r2SCAN+rVV10 predicts that SiH$_{2}$I$_{2}$ on a free-standing graphene monolayer (molecular adsorption, coverage 0.77 nm⁻²) has a shortest nonbonded distance from adsorbate I to surface C of 3.78 Å, a largest change in I-Si bond length on adsorption of 0.003 Å and a largest change in Si-H bond length on adsorption of 0.001 Å.